First-principles data

Calculations on tetragonal CuAl2(110) on a hexagonal LaSeF(0001) substrate with r2SCAN+rVV10 with HSE06 band edges (remark: this method failed a lab check: a barrier's change between two metals on one substrate) yield an Ec − EF at the interface of -0.09 eV and an EF − Ev at the interface of 2.53 eV.

With r2SCAN+rVV10 with HSE06 band edges, we obtain for monolayer MoSi2N4 on Ru(11-20) (remark: this method failed a lab check: a barrier's change between two contacts, against spectra) an Ec − EF at the interface of 0.076 eV and an EF − Ev at the interface of 2.301 eV.

Calculations on I4/mmm HfH2(101) on P-3m1 CaMg2As2(0001) with r2SCAN+rVV10 with HSE06 band edges (remark: this method failed a lab check: a barrier's change between two metals on one substrate) yield an Ec − EF at the interface of 0.51 eV and an EF − Ev at the interface of 1.33 eV.

With r2SCAN+rVV10 with HSE06 band edges, we obtain for cubic Pd3Sn(100) on a cubic GaSb(100) substrate (remark: this method failed a lab check: a barrier's change between two metals on one substrate) an Ec − EF at the interface of 0.71 eV and an EF − Ev at the interface of -0.10 eV.